At the TASK on r2SCAN geometries level, 3C-SiC (F-43m) with Bi on 3.7% of the C sites (1.8×10²¹ cm⁻³) (periodic array of neutral dopants, at the undoped r2SCAN lattice, no spin-orbit coupling) (remark: not checked against measurements) shows a free-electron count per dopant of 1. According to DFT-r2SCAN, crystalline InP (F-43m) containing 6.25 Sn_In impurities per hundred In sites (1.2×10²¹ cm⁻³) (periodically repeated neutral impurity, at the pure host's r2SCAN+rVV10 lattice constants, SOC not included) (remark: not checked against measurements; one dopant per cell can't show mixed charge states) has a free-electron count per dopant of 1. According to LAK on r2SCAN geometries, InGaZnO4 (space group R3m) with 6.25% Si substitution on the In sublattice (7.7×10²⁰ cm⁻³) (host crystal with unmixed Ga and Zn layers at its undoped r2SCAN lattice constants, regularly spaced neutral dopants, without spin-orbit effects) (remark: not checked against measurements) has a free-electron count per dopant of 1. At the DFT-r2SCAN level, 3C-SiC (F-43m) with P on 3.12% of the Si sites (1.5×10²¹ cm⁻³) (periodic array of neutral dopants, at the undoped r2SCAN lattice, no spin-orbit coupling) (remark: not checked against measurements) shows a free-electron count per dopant of 1. At the TASK on r2SCAN geometries level, ZnO (P63mc) with I on 2.78% of the O sites (1.2×10²¹ cm⁻³) (periodic array of neutral dopants, at the undoped r2SCAN lattice, no spin-orbit coupling) (remark: not checked against measurements) shows a free-electron count per dopant of 1. According to LAK on r2SCAN geometries, InGaZnO4 (R3m) containing 1.4×10²¹ cm⁻³ of Hf_In defects (11.1% of In sites) (crystal with separate Ga and Zn layers, neutral dopants in a periodic supercell, undoped r2SCAN lattice parameters, Cs site symmetry, without SOC) (remark: not checked against measurements; another form is close in energy, and other methods may prefer it) has a free-electron count per dopant of 1. According to TASK on r2SCAN geometries, GaAs (F-43m) at a substitutional Se doping level of 8.1×10²⁰ cm⁻³ (As-site dopant fraction x = 3.7%) (neutral dopants in a periodic supercell, undoped r2SCAN lattice parameters, without SOC) (remark: not checked against measurements) has a free-electron count per dopant of 1. At the DFT-r2SCAN level, crystalline InAs (F-43m) containing 6.25 Te_As impurities per hundred As sites (1.1×10²¹ cm⁻³) (periodically repeated neutral impurity, at the pure host's r2SCAN+rVV10 lattice constants, SOC not included) (remark: not checked against measurements) shows a free-electron count per dopant of 1.